First-principles data

Q: What does DD-PBE0 on HSE06 geometries give for the O-O pair (O_i–O_i) in sapphire (Al2O3) (charge +1, spin 1/2, about C1 symmetry, nucleus: Al with 6 O at 1.77 to 2.16 Å, 2.85 Å from the atom with the most spin) (remark: the isotropic part lacks core polarization)?
A: The isotropic component of the aluminum-27 hyperfine interaction is -5.79 MHz and the axial hyperfine coupling constant b of ²⁷Al with A∥ = a + 2b is 0.99 MHz.